DFT results

According to DFT-PBE, the (11-20) face of GaAlN2 (gallium aluminum nitride) in R3m (film thickness 9.4 Å) has a computed band gap of 2.12 eV.